DFT results

Al2NP (R3m), +0.5% uniaxial strain parallel to [1-100]
functional: DFT-PBEsol
ΔE vs. the undeformed cell: 0.089 meV per atom
uniaxial normal stress (compression negative): 0.444 GPa

W2MoSi6 (C222), +3% biaxial strain in the (001) plane, other dimensions held
functional: DFT-PBE
ΔE vs. the undeformed cell: 33.60 meV per atom
average in-plane normal stress (+ tensile, − compressive): 12.30 GPa